Calculated properties

triclinic Ca1 O8 Ti4 (#2) by r2SCAN+U => net spin moment 0.00 Bohr magnetons per atom